First-principles data

At the DFT (r2SCAN) level, Ta$_{9}$Ir [C2/m] (uniaxially strained by -1% along [010]) shows an a of 13.92 Å, a b of 4.604 Å, a lattice parameter c of 5.686 Å, a density of 17.26 g/cc, a mean nearest-neighbour (NN) spacing of 2.811 Å and a d$_{min}$(Ta–first shell) of 2.810 Å.